Calculated properties

When an O atom (bonded to 2 In and 2 Zn; to 2 In and 1 Zn without the defect; 3.00 Å from the defect) at interstitial H (charge -1; as H on metal; nearest metals In at 1.9 Å, Zn at 2.1 Å, Ga at 2.1 Å, Zn at 2.3 Å and In at 3.1 Å) in InGaZnO<sub>4</sub> with an amorphous structure is calculated with HSE06 on r2SCAN geometries (remark: such values missed their lab check; a learned potential made the glass; usually not the lowest form at this charge), the oxygen-17 quadrupolar coupling C_Q is 2.79 MHz.